Task: estimate the DFT (r2SCAN) result for a B_{Al} center in tetragonal AlInP2 (No. 115).
Answer: shortest B–P separation, defect charge 0 2.08 Å and Δr(B) from the lattice site, q = 0 0.00 Å